Calculated properties

r2SCAN+rVV10 predicts that the band of the umbrella of CH3 bonded to Hf (one mode per cell) at the reacting site after the step O-H* + Hf(MeCp)2Me(OMe) → O-Hf(MeCp)2Me* + MeOH on α-cristobalite SiO2(101) with 4.9 single silanols per nm² (1.6 nm² cell) (remark: not checked against measurements; the product may have lower forms) has an infrared intensity (per cell, field normal to the surface) of 0.1 km/mol.